Calculated properties

r²SCAN-D4//PBE0-D3(BJ) gives the gas-phase reaction Zn(OtBu)2 + HF → ZnF(OtBu) + tBuOH (remark: not checked against measurements; the saddle lies below the separated products; the reactants first form a complex; the barrier from the reactants' complex may be much higher) an enthalpy of activation at 298 K (one step, relative to separated reactants) of -61.5 kJ/mol. r²SCAN + Landauer transport gives Cl substituting for Al at the Σ5 (210)[001] symmetric tilt grain boundary in L12 Al3Sc (0.89 solute atoms per nm²) (remark: this method missed its lab check on pure metals' clean boundaries) a ΔRA relative to the clean boundary of 0.2 fΩ m², a resistance-area product of 1.74 fΩ m², a mean probability of electron backscattering at the interface of 50.1 % and a Landauer–Büttiker conductance per unit area of 0.2874 ×10¹⁵ S/m². PBEsol + defect scattering theory predicts that a vacant Ti site (Vac$_{Ti}$) in Al$_2$Ti (Cmmm, no. 65) (with b the longer of the a and b axes) (remark: not checked against measurements) has an orientationally averaged specific residual resistivity (dilute limit) of 47.6 μΩ cm per at.%. r²SCAN+rVV10 on rescaled PBEsol geometries gives a surface step running in the [011] direction on the (100) facet with aluminum termination of ruthenium aluminide (RuAl) (Pm-3m, no. 221) (unreconstructed, one layer high, from the vicinal (3 -1 1) surface with terraces 6.3 Å wide, second lowest-energy edge termination in PBEsol at midway chemical potentials, whose least coordinated atom is Al with 4 neighbours, with 1 more Al atom per period than the crystal and its terraces would have) (remark: this method missed its lab check) a step energy per repeat unit at the midpoint of the pure-element chemical potential limits of 2088 meV, a step formation energy β per unit length (chemical potentials halfway between the elemental limits) of 495.4 meV/Å, a step formation energy per period in the Ru-rich limit (μ_Ru of pure Ru) of 2789 meV and a step formation energy per period in the Al-rich limit (μ_Al of pure Al) of 1388 meV.